When β-Si₃N₄(101̄0) with 4.5 NH₂ and 4.5 NH per nm², after replacing 3.0 NH₂ per nm² by Cl (cell area 1.32 nm²) is calculated with r2SCAN+rVV10 (remark: from a provisional projection), the mean ICOHP for Cl-Si pairs where the added Cl binds to 1 Si is -7.29 eV and the average Cl–Si ICOBI of added Cl atoms coordinated to 1 Si is 0.82.